Calculated properties

At the r²SCAN level, orthorhombic MgMn<sub>2</sub>Ni<sub>3</sub>Sb<sub>3</sub> [Imm2, no. 44] shows a ferromagnetic stabilization energy at fixed geometry of 37.0 meV per magnetic atom, a Δ(E<sub>AFM</sub> − E<sub>FM</sub>) per +1% volumetric strain of -0.31 meV per magnetic atom, a relative volume difference between parallel and antiparallel spin alignments (parallel minus antiparallel) of -0.06 % and a FM/AFM ratio of local magnetic moment magnitudes of 0.98.
At the r2SCAN+U level, Bi2NiMnO6 [R3] shows a ferromagnetic stabilization energy at fixed geometry of 20.9 meV per magnetic atom, a Δ(E<sub>AFM</sub> − E<sub>FM</sub>) per +1% volumetric strain of -0.13 meV per magnetic atom, a relative volume difference between parallel and antiparallel spin alignments (parallel minus antiparallel) of -0.03 % and a FM/AFM ratio of local magnetic moment magnitudes of 1.02.
According to r2SCAN+U, delafossite AgFeO<sub>2</sub> [R-3m, no. 166] has a ferromagnetic stabilization energy at fixed geometry of -11.5 meV per magnetic atom, a Δ(E<sub>AFM</sub> − E<sub>FM</sub>) per +1% volumetric strain of 0.13 meV per magnetic atom, a FM/AFM ratio of local magnetic moment magnitudes of 1.01 and a relative volume difference between parallel and antiparallel spin alignments (parallel minus antiparallel) of 0.03 %.
At the r2SCAN+U level, monoclinic SrCrRhO<sub>4</sub> [P2<sub>1</sub>/m, no. 11] shows a ferromagnetic stabilization energy at fixed geometry of -16.9 meV per magnetic atom, a Δ(E<sub>AFM</sub> − E<sub>FM</sub>) per +1% volumetric strain of 1.75 meV per magnetic atom, a relative volume difference between parallel and antiparallel spin alignments (parallel minus antiparallel) of 0.23 %, a FM/AFM ratio of local magnetic moment magnitudes of 1.01, a relative decrease in the AFM stabilization energy for a 1% volume expansion of 10.3 % and an AFM stabilization energy relative to FM order at identical geometry of 17 meV per magnetic atom.